crystal, symmetry, system, theory, remark, κ_lat(200 K) [W m-1 K-1], κ_lat(400 K) [W m-1 K-1], κ_lat(600 K) [W m-1 K-1]
wurtzite gallium mononitride, -, "Si incorporated on the N sublattice, -1 charge state, 1 × 10²⁰ defects per cm³, excluding scattering by free carriers, isotropic average", HSE06 (partly with r²SCAN force constants) + T-matrix and Boltzmann transport, the same calculation in r2SCAN missed its lab check on dopants that give free carriers; the defect's scattering is probably a little low; the change in the bonds probably reaches beyond the atoms calculated, 194, 99.5, 69.7
3C-SiC, F-43m, "Cd on C's site, charge +1, 3 unpaired electrons, no free-carrier scattering, 1e20 defects/cm³", r²SCAN + T-matrix and Boltzmann transport, this method missed its lab check on dopants that give free carriers; the defect's scattering is probably a little low; leaves out scattering by the defect's spin or reorientation; may not be converged in the phonon mesh, 228, 154, 117
β-Ga2O3, C2/m, "Cu on Ga's site, octahedral Ga site, neutral, 2 unpaired electrons, 1e20 defects/cm³, averaged over directions", HSE06 (partly with r²SCAN force constants) + T-matrix and Boltzmann transport, the same calculation in r2SCAN missed its lab check; leaves out scattering by the defect's spin or reorientation, 26.4, 11.5, 7.45
diamond cubic Si, Fd-3m, "W on Si's site, neutral, 2 unpaired electrons, 1e20 defects/cm³", r²SCAN + T-matrix and Boltzmann transport, this method missed its lab check; leaves out scattering by the defect's spin or reorientation, 72.2, 45.8, 34.3